Compound; Case; Method; Remark; Result
a-InGaZnO (In:Ga:Zn = 1:2:1); "O vacancy holding one H (charge 0; as H on metal; the missing O was bonded to 2 In and 1 Ga; nearest metals Zn at 1.7 Å, Ga at 1.9 Å, In at 2.4 Å, In at 2.5 Å and In at 3.8 Å)"; HSE06 on r2SCAN geometries; "not checked against measurements; a learned potential made the glass; it may ionize in a larger cell; this form is never the stable one in HSE06"; "In, Ga and H hyperfine-induced ESR width (SD of the full spectrum about its centre) 229.9 mT; standard deviation σ of the entire In, Ga and H hyperfine pattern in ESR after removing the nucleus with the largest contribution 105.3 mT; normalized participation ratio of the spin density (~170-atom cell) 0.036"
amorphous Ga-Zn-O with Ga:Zn = 5:1; "O vacancy holding one H (charge 0; as H on metal; the missing O was bonded to 3 Ga; nearest metals Ga at 1.6 Å, Ga at 1.8 Å, Ga at 2.0 Å, Ga at 3.5 Å and Ga at 3.5 Å)"; LAK on r2SCAN geometries; "not checked against measurements; a learned potential made the glass; the structure isn't a minimum in HSE06; this form is never the stable one in HSE06"; "In, Ga and H hyperfine-induced ESR width (SD of the full spectrum about its centre) 63.3 mT; standard deviation σ of the entire In, Ga and H hyperfine pattern in ESR after removing the nucleus with the largest contribution 18.0 mT; normalized participation ratio of the spin density (~170-atom cell) 0.043"
a-InGaZnO (In:Ga:Zn = 1:3:6); "O vacancy (charge +1; the missing O was bonded to 1 Ga and 2 Zn; nearest metals Zn at 1.8 Å, Ga at 1.8 Å, Ga at 2.8 Å, Zn at 2.9 Å and Zn at 3.4 Å)"; r²SCAN; "not checked against measurements; a learned potential made the glass; it may ionize in a larger cell; this form is never the stable one in HSE06"; "In, Ga and H hyperfine-induced ESR width (SD of the full spectrum about its centre) 36.3 mT; standard deviation σ of the entire In, Ga and H hyperfine pattern in ESR after removing the nucleus with the largest contribution 15.5 mT; normalized participation ratio of the spin density (~150-atom cell) 0.073"
amorphous Ga-Zn oxide (Ga:Zn = 1:5); "O vacancy (charge +1; the missing O was bonded to 1 Ga and 3 Zn; nearest metals Ga at 1.7 Å, Zn at 1.9 Å, Zn at 2.5 Å, Zn at 2.7 Å and Ga at 3.2 Å)"; HSE06 on r2SCAN geometries; "not checked against measurements; a learned potential made the glass; this form is never the stable one in HSE06"; "In, Ga and H hyperfine-induced ESR width (SD of the full spectrum about its centre) 84.4 mT; standard deviation σ of the entire In, Ga and H hyperfine pattern in ESR after removing the nucleus with the largest contribution 1.2 mT; normalized participation ratio of the spin density (~150-atom cell) 0.035"
a-InGaZnO (In:Ga:Zn = 1:1:2); "O vacancy (charge +1; the missing O was bonded to 3 In and 1 Zn; nearest metals In at 2.0 Å, Zn at 2.0 Å, In at 2.4 Å, In at 2.8 Å and Zn at 3.7 Å)"; LAK on r2SCAN geometries; "not checked against measurements; a learned potential made the glass; this form is never the stable one in HSE06"; "In, Ga and H hyperfine-induced ESR width (SD of the full spectrum about its centre) 235.8 mT; standard deviation σ of the entire In, Ga and H hyperfine pattern in ESR after removing the nucleus with the largest contribution 30.2 mT; normalized participation ratio of the spin density (~160-atom cell) 0.069"
amorphous InGaZnO4; "O vacancy (charge +1; the missing O was bonded to 3 In and 1 Zn; nearest metals In at 2.1 Å, In at 2.3 Å, In at 2.4 Å, Zn at 2.4 Å and Zn at 3.0 Å)"; HSE06 on r2SCAN geometries; "not checked against measurements; a learned potential made the glass; it may ionize in a larger cell; this form is never the stable one in HSE06"; "In, Ga and H hyperfine-induced ESR width (SD of the full spectrum about its centre) 357.1 mT; standard deviation σ of the entire In, Ga and H hyperfine pattern in ESR after removing the nucleus with the largest contribution 59.7 mT; normalized participation ratio of the spin density (~170-atom cell) 0.052"
amorphous Ga2O3; "O vacancy (charge +1; the missing O was bonded to 2 Ga; nearest metals Ga at 1.8 Å, Ga at 1.9 Å, Ga at 2.6 Å, Ga at 3.6 Å and Ga at 3.6 Å)"; r²SCAN; "not checked against measurements; a learned potential made the glass; the structure isn't a minimum in HSE06; this form is never the stable one in HSE06"; "In, Ga and H hyperfine-induced ESR width (SD of the full spectrum about its centre) 83.0 mT; standard deviation σ of the entire In, Ga and H hyperfine pattern in ESR after removing the nucleus with the largest contribution 9.7 mT; normalized participation ratio of the spin density (~180-atom cell) 0.029"
a-InGaZnO (In:Ga:Zn = 2:1:1); "O vacancy (charge +1; the missing O was bonded to 2 In and 1 Ga; nearest metals In at 2.0 Å, In at 2.1 Å, Ga at 2.8 Å, Zn at 3.7 Å and Ga at 3.8 Å)"; r²SCAN; "not checked against measurements; a learned potential made the glass; this form is never the stable one in HSE06"; "In, Ga and H hyperfine-induced ESR width (SD of the full spectrum about its centre) 417.6 mT; standard deviation σ of the entire In, Ga and H hyperfine pattern in ESR after removing the nucleus with the largest contribution 54.8 mT; normalized participation ratio of the spin density (~170-atom cell) 0.035"
amorphous In-Ga-Zn oxide (In:Ga:Zn = 4:1:1); "interstitial H (charge 0; as H on metal; nearest metals Zn at 1.8 Å, Zn at 2.3 Å, Zn at 2.3 Å, Ga at 2.3 Å and Ga at 2.5 Å)"; HSE06 on r2SCAN geometries; "not checked against measurements; a learned potential made the glass; the structure isn't a minimum in HSE06; this form is never the stable one in HSE06"; "In, Ga and H hyperfine-induced ESR width (SD of the full spectrum about its centre) 17.4 mT; standard deviation σ of the entire In, Ga and H hyperfine pattern in ESR after removing the nucleus with the largest contribution 3.2 mT; normalized participation ratio of the spin density (~170-atom cell) 0.030"
a-InGaZnO (In:Ga:Zn = 3:1:2); "O vacancy holding one H (charge 0; as H on metal; the missing O was bonded to 3 In and 1 Ga; nearest metals In at 2.0 Å, Ga at 2.1 Å, In at 2.2 Å, In at 2.3 Å and Zn at 3.2 Å)"; LAK on r2SCAN geometries; "not checked against measurements; a learned potential made the glass; it may ionize in a larger cell; this form is never the stable one in HSE06"; "In, Ga and H hyperfine-induced ESR width (SD of the full spectrum about its centre) 314.7 mT; standard deviation σ of the entire In, Ga and H hyperfine pattern in ESR after removing the nucleus with the largest contribution 207.8 mT; normalized participation ratio of the spin density (~170-atom cell) 0.055"
amorphous In-Ga-O with In:Ga = 1:1; "O vacancy (charge +1; the missing O was bonded to 3 Ga; nearest metals Ga at 1.8 Å, Ga at 2.0 Å, Ga at 2.5 Å, In at 3.4 Å and Ga at 3.9 Å)"; HSE06 on r2SCAN geometries; "not checked against measurements; a learned potential made the glass; it may ionize in a larger cell; this form is never the stable one in HSE06"; "In, Ga and H hyperfine-induced ESR width (SD of the full spectrum about its centre) 131.0 mT; standard deviation σ of the entire In, Ga and H hyperfine pattern in ESR after removing the nucleus with the largest contribution 35.1 mT; normalized participation ratio of the spin density (~180-atom cell) 0.025"
a-InGaZnO (In:Ga:Zn = 1:3:2); "O vacancy (charge +1; the missing O was bonded to 3 Ga; nearest metals Ga at 1.7 Å, Ga at 1.7 Å, Zn at 3.1 Å, Ga at 3.3 Å and Zn at 3.3 Å)"; r²SCAN; "not checked against measurements; a learned potential made the glass; this form is never the stable one in HSE06"; "In, Ga and H hyperfine-induced ESR width (SD of the full spectrum about its centre) 79.0 mT; standard deviation σ of the entire In, Ga and H hyperfine pattern in ESR after removing the nucleus with the largest contribution 12.1 mT; normalized participation ratio of the spin density (~170-atom cell) 0.040"
a-InGaZnO (In:Ga:Zn = 5:1:6); "O vacancy (charge +1; the missing O was bonded to 2 In and 2 Zn; nearest metals Zn at 2.0 Å, In at 2.0 Å, In at 2.1 Å, Zn at 2.2 Å and Zn at 3.1 Å)"; LAK on r2SCAN geometries; "not checked against measurements; a learned potential made the glass; it may ionize in a larger cell; this form is never the stable one in HSE06"; "In, Ga and H hyperfine-induced ESR width (SD of the full spectrum about its centre) 136.1 mT; standard deviation σ of the entire In, Ga and H hyperfine pattern in ESR after removing the nucleus with the largest contribution 26.0 mT; normalized participation ratio of the spin density (~160-atom cell) 0.074"
a-InGaZnO (In:Ga:Zn = 10:1:1); "O vacancy holding one H (charge 0; as H on metal; the missing O was bonded to 4 In; nearest metals In at 1.9 Å, In at 2.3 Å, Zn at 2.6 Å, In at 2.8 Å and In at 2.9 Å)"; HSE06 on r2SCAN geometries; "not checked against measurements; a learned potential made the glass; it may ionize in a larger cell; this form is never the stable one in HSE06"; "In, Ga and H hyperfine-induced ESR width (SD of the full spectrum about its centre) 338.5 mT; standard deviation σ of the entire In, Ga and H hyperfine pattern in ESR after removing the nucleus with the largest contribution 152.0 mT; normalized participation ratio of the spin density (~180-atom cell) 0.044"
a-InGaZnO (In:Ga:Zn = 2:3:1); "interstitial H (charge 0; as H on metal; nearest metals Zn at 1.8 Å, Ga at 2.2 Å, In at 2.5 Å, Ga at 3.2 Å and Ga at 3.4 Å)"; r²SCAN; "not checked against measurements; a learned potential made the glass; the structure isn't a minimum in HSE06; this form is never the stable one in HSE06"; "In, Ga and H hyperfine-induced ESR width (SD of the full spectrum about its centre) 19.1 mT; standard deviation σ of the entire In, Ga and H hyperfine pattern in ESR after removing the nucleus with the largest contribution 13.3 mT; normalized participation ratio of the spin density (~170-atom cell) 0.025"
amorphous In-Zn oxide (In:Zn = 1:2); "interstitial H (charge 0; as H on metal; nearest metals Zn at 1.7 Å, In at 2.2 Å, Zn at 2.3 Å, Zn at 2.7 Å and In at 3.2 Å)"; r²SCAN; "not checked against measurements; a learned potential made the glass; the structure isn't a minimum in HSE06; this form is never the stable one in HSE06"; "In, Ga and H hyperfine-induced ESR width (SD of the full spectrum about its centre) 21.7 mT; standard deviation σ of the entire In, Ga and H hyperfine pattern in ESR after removing the nucleus with the largest contribution 15.1 mT; normalized participation ratio of the spin density (~160-atom cell) 0.059"